formula; space group; system; functional; remark; result
ordered Hf0.5Zr0.5Zn2; #216; Zn_Zr⁰, 24-site supercell; LDA; -; near-Fermi-level density of states (DOS, window half-width ≈ 0.4 eV) 0.761 states/eV per atom
MnCs3H5; #140; Li_i⁰, 36-site supercell; mBEEF; -; "cell spin magnetic moment 19 μB; maximum atom-resolved spin moment 4.311 μB"
cubic rubidium hexaiodopalladate; -; (111) facet, 19.1 Å thick film; r2SCAN; -; surface formation energy 0.08 J/m2
ZnCu2SiS2Se2; #5; Cl_S, Cl doping level: 6.25%; PBEsol; -; calculated HOMO-LUMO energy gap ΔEHL 0.000 eV
SnV5; #65; -; PET-MAD-S 1.6 (machine-learned potential); -; "Hill-averaged shear modulus GH 66.20 GPa; isotropic Young's modulus in the Voigt–Reuss–Hill (VRH) scheme 176.0 GPa; Poisson's ratio from the Hill-averaged bulk and shear moduli 0.330; longitudinal acoustic velocity (polycrystalline average) 6.048 km s⁻¹; transverse wave speed cT in a polycrystalline solid 3.050 km s⁻¹; Debye temperature from elastic wave velocities 417.3 K"
Zn4Ba3Si4; #71; Zn_i⁰, pure-element reservoirs, 33-atom supercell; r2SCAN+D3(BJ); -; formation energy 1.27 eV
CuAu3; #139; (100) facet, 9.9 Å thick film; LDA (VWN); -; near-Fermi-level density of states (DOS, window half-width ≈ 0.2 eV) 0.270 states/eV per atom
Au2V3; #139; -; PBEsol; -; near-Fermi-level density of states (DOS, window half-width ≈ 0.4 eV) 0.787 states/eV per atom
MgZnPb6S8; P-1; -; LDA; doubtful: it includes the strain energy of another functional's geometry; formation enthalpy -0.76 eV per atom
Zn2Cd3Se2Te3; #8; Au_Cd (next to 4 Se), substituted fraction x = 1/9; PET-OMat-S+D3(BJ) (machine-learned potential); -; substitution energy E_sub 1.72 eV
ZnGePAs; #9; (010) facet, 3.9 Å thick film; HSE06; -; calculated energy gap 1.81 eV
hafnium triselenide (HfSe3); #11; -; LDA; -; calculated HOMO-LUMO energy gap ΔEHL 0.193 eV
Pa3P4; #220; H_i⁰, supercell size: 28 atoms, chemical potential limit: Pa-rich; r2SCAN; -; formation energy 0.50 eV
ScInGa2N4; C2/m; (010) surface, 7.8 Å film; LDA; doubtful: it includes the strain energy of another functional's geometry; surface formation energy 2.16 J/m2
PdLi2Br6; #162; two-dimensional crystal, layer number N = 1; HSE06+BSE; -; "binding energy of the lowest zero-momentum exciton 1.877 eV; photon energy of the first optically allowed exciton resonance 1.299 eV"
Cd6STe5; #156; Ag_Cd (site 4 of 6), substituted fraction x = 1/18; PET-OMat-S (machine-learned potential); -; substitution energy E_sub 0.97 eV
PtIrW2; #123; (110) facet, 9.6 Å thick film; r2SCAN; -; E_vac − EF 4.79 eV
Ti6CO2; #58; V_C⁰, pure-element reservoirs, 36-atom supercell; SOGGA; doubtful: it includes the strain energy of another functional's geometry; formation energy 1.98 eV
Tc2P3; -; (100) film, about 10 Å thick, with Sb for the outermost P; SCAN+rVV10; -; E_vac − EF 4.67 eV
SnSrF6; #71; -; PBEsol; -; calculated energy gap 5.63 eV
RuTi3; #123; -; PBEsol; -; "near-Fermi-level density of states (DOS, window half-width ≈ 0.2 eV) 1.263 states/eV per atom; mean Fermi velocity ⟨vF⟩ 2.849 10⁵ m/s"
α-nickel molybdate; -; Co_Mo (site 2 of 2), substituted fraction x = 1/4; r2SCAN; -; "cell spin magnetic moment 11 μB; maximum atom-resolved spin moment 2.340 μB"
SrCa4S5; C2/m; (100) surface, 11.6 Å film; mTASK; -; VBM depth below vacuum 4.35 eV
Mo2SSeTe2; #1; P_Se, substituted fraction x = 1/6; r2SCAN; doubtful: it includes the strain energy of another functional's geometry; substitution energy E_sub 1.24 eV
AuCaBa2; #160; (11-20) facet, 8.9 Å thick film; r2SCAN; -; "mean nearest-neighbour distance 3.144 Å; geometric slab thickness excluding atomic radii 8.367 Å; minimum nearest-neighbour distance 2.893 Å"
titanium aluminide (TiAl); #166; (10-11) facet, 10.0 Å thick film; v2-sregTM; -; E_vac − EF 4.26 eV
gamma-CuTi-type AgTi; -; Cd_Ti, substituted fraction x = 1/16; PET-MAD-S 1.6 (machine-learned potential); -; substitution energy E_sub 0.63 eV
InAg2Au; #139; (100) facet, 6.1 Å thick film; r2SCAN+SOC; doubtful: it includes the strain energy of another functional's geometry; surface formation energy 0.95 J/m2
Sn3Se2S4; #2; two-dimensional crystal, layer number N = 1; SCAN; -; calculated minimum direct band gap 1.880 eV
AuRh2Hf2; #127; -; r2SCAN; -; calculated energy gap 0.00 eV
Na6OTe2; P-3m1; -; r2SCAN; -; V/N 23.2 Å3/atom
ordered Sn0.375Si0.625; #156; Al_Si (site 4 of 5), Al doping level: 5%; r2SCAN; -; near-Fermi-level density of states (DOS, window half-width ≈ 0.4 eV) 0.108 states/eV per atom